## Rb3Na6SbAs2O12 in I222
GGA-PBEsol results
ΔE_mix vs. I-42m RbNa2SbO4 and I-42m RbNa2AsO4: 3.154 meV per atom

## rubidium cadmium tin chloride Rb2CdSnCl6 in R-3, (10-10) slab, 4.4 Å slab
DFT-LDA results
calculated E_gap: 3.6 eV

## Cd4Zn4S5Te3 in P3m1, neutral Zn vacancy (next to 3 S and 1 Te), 48-atom cell, from the pure elements
GGA-PBEsol results
E_f: 2.6 eV

## tungsten gallium silicide W2GaSi3 in P4mm, neutral missing Si atom (next to 4 Ga, 1 Si and 5 W), 24 atoms per supercell
r²SCAN results
average outward relaxation of the first-neighbor shell around the defect: -0.009 angstrom
maximum host-atom displacement: 0.114 angstrom